Computed values

We ran HSE06 on Cd5HgS4Te2 (#156) and found that its theoretical lowest direct bandgap is 0.427 eV.
When CdPb2Se3 (#164) (lattice fixed to that of MgPb2Se3) is calculated with HSE06, the theoretical lowest direct bandgap is 1.012 eV.